Simulation summary

When NdCuSi(11-20) surface [P6$_3$/mmc] (4.1 Å film) is calculated with MACE-MPA-0 (machine-learned potential), the surface energy is 1.28 J/m2.